Calculated properties

Formula & Space group & Method & Remark & Enthalpy of mixing ΔH_mix from the P63mc end members BN and BP [meV/atom] \\
\hline
B6PN5 & #157 & LDA & doubtful: it includes the strain energy of another functional's geometry & 315.8 \\
B2PN & #8 & LDA & doubtful: it includes the strain energy of another functional's geometry & 396.8 \\